Computed values

| Compound | Symmetry | Method | Remark | Maximum zone-center phonon frequency (no LO-TO splitting) [cm⁻¹] |
|---|---|---|---|---|
| Rb2MgClBr3 | Immm | GGA-PBEsol | without LO-TO splitting | 266 |
| tetragonal Ta₄Mo | I4/m | GGA-PBEsol | without LO-TO splitting | 205 |
| rhombohedral Co₂PtNi₃ | R3̄m | PET-OMat-S (machine-learned potential) | without LO-TO splitting | 278 |
| MgCd3HgTe5 | Cm | PET-OMat-S (machine-learned potential) | without LO-TO splitting | 240 |